Simulation summary

Crystal & Symmetry & System & Functional & Density of states within about 0.2 eV of the Fermi level [states/eV per atom] & Largest spin moment on one atom [μB] & measured \\
\hline
lanthanum vanadite (LaVO$_{3}$) & No. 74 & on the lattice of LaCrO3 & r2SCAN meta-GGA & 0.159 & 1.465 & unstrained LaVO3 (phase not stated): ordered moment = 1.3 μB (for V, C-type antiferromagnetic phase, approximate) \\